Simulation summary

| Crystal | Symmetry | Method | Bulk modulus [GPa] |
|---|---|---|---|
| Rb₅RhSeO₂ | P4/mmm, #123 | PBEsol | 23 |